- intermetallic AuCu₆Sn₅ (space group Pm), Sn-site In (site 4 of 5), 1 in 10: r2SCAN+SOC density of states N(E) averaged over approximately E_F ± 0.4 eV 0.350 states/eV per atom
- intermetallic RuIrPd (space group P3m1), neutral vacancy on the Ir sublattice (site 1 of 2), 54-atom cell: DFT-PBEsol density of states N(E) averaged over approximately E_F ± 0.4 eV 1.086 states/eV per atom
- TiIrCo6 (space group P4/mmm), Ag substituting for Ir, 1 in 4: DFT-PBEsol density of states N(E) averaged over approximately E_F ± 0.4 eV 1.452 states/eV per atom, spin polarization ratio near the Fermi energy -15.82 %, net magnetic moment of the simulation cell (spin only) 20.59 Bohr magnetons, highest spin magnetic moment among all atomic sites 1.017 Bohr magnetons
- rhombohedral CuLaO₃, Cu-site Zn, 1 in 8: DFT-HSE06 density of states N(E) averaged over approximately E_F ± 0.4 eV 0.167 states/eV per atom
- intermetallic Zr₈Zn₇Cu (space group I4/mmm), close pair: DFT-r2SCAN density of states N(E) averaged over approximately E_F ± 0.4 eV 0.629 states/eV per atom
- lanthanum iron gallium germanide La₃FeGa₃Ge₂ (space group P31m), neutral interstitial H atom, 27-atom cell: HSE12s density of states N(E) averaged over approximately E_F ± 0.4 eV 0.288 states/eV per atom, spin polarization ratio near the Fermi energy 20.30 %, net magnetic moment of the simulation cell (spin only) 7.003 Bohr magnetons, highest spin magnetic moment among all atomic sites 2.865 Bohr magnetons
- intermetallic Nb₃Au (space group Pm3̄n), Nb-site vanadium, 16.7% V: r2SCAN+D3(BJ) density of states N(E) averaged over approximately E_F ± 0.4 eV 0.981 states/eV per atom, spin polarization ratio near the Fermi energy 15.13 %, net magnetic moment of the simulation cell (spin only) 2.204 Bohr magnetons, highest spin magnetic moment among all atomic sites 1.571 Bohr magnetons
- francium ruthenium fluoride Fr₂RuF₆ (space group P3̄m1), neutral vacancy on the Fr sublattice, 27-atom cell: DFT-PBEsol (remark: doubtful: the cell isn't fully relaxed) density of states N(E) averaged over approximately E_F ± 0.4 eV 0.478 states/eV per atom, spin polarization ratio near the Fermi energy -99.95 %, net magnetic moment of the simulation cell (spin only) 7 Bohr magnetons, highest spin magnetic moment among all atomic sites 1.415 Bohr magnetons
- Ta3WSe8, sheet: DFT-r2SCAN density of states N(E) averaged over approximately E_F ± 0.4 eV 0.426 states/eV per atom
- intermetallic TaTi₃Pt₂Al₆ (space group P3m1): PBEsol+SOC density of states N(E) averaged over approximately E_F ± 0.4 eV 0.809 states/eV per atom, highest spin magnetic moment among all atomic sites 0.349 Bohr magnetons, maximum absolute local orbital moment 0.010 Bohr magnetons
- Pt5Pd2Zn (space group Pbam), Ag substituting for Pd, 1 in 8: HISS density of states N(E) averaged over approximately E_F ± 0.4 eV 0.626 states/eV per atom
- Zr5Se4 (space group I4/m): AM05 density of states N(E) averaged over approximately E_F ± 0.4 eV 0.658 states/eV per atom
- intermetallic Rh₂PtIn (space group P4/mmm), In-site Cd, 1 in 8: DFT-r2SCAN density of states N(E) averaged over approximately E_F ± 0.4 eV 0.836 states/eV per atom
- Sr2Cu4GeP3 (space group P-4m2), neutral Ge interstitial, 40-atom cell: HISS density of states N(E) averaged over approximately E_F ± 0.4 eV 0.212 states/eV per atom
- Ca2Zn3Ga4Si (space group C222), Cd substituting for Ga (site 3 of 3), 1 in 12: DFT-PBEsol density of states N(E) averaged over approximately E_F ± 0.4 eV 0.259 states/eV per atom
- magnesium antimonide Mg₁₅Sb (space group P6̄m2), neutral interstitial Ar atom, 48-atom cell: DFT (LDA) density of states N(E) averaged over approximately E_F ± 0.4 eV 0.406 states/eV per atom